Crystal  Theory  Remark  Transition-state energy E_TS for crossing the membrane, relative to the free gas [eV]  Translocation barrier measured from the physisorption minimum [eV]
one H2 molecule on free-standing trigonal-prismatic (1H) monolayer MoS2 with a vacancy cluster of one Mo and all six surrounding S  rev-vdW-DF2 on r2SCAN+rVV10 geometries  r2SCAN+rVV10 missed its lab check on the few such cases measured; the empty opening is metastable; the gas bonds to the opening on its way, and may stay there; the molecule splits and forms again on the way; the molecule can also react with the sheet; partly strain, at r2SCAN+rVV10's lattice constant  0.148  0.208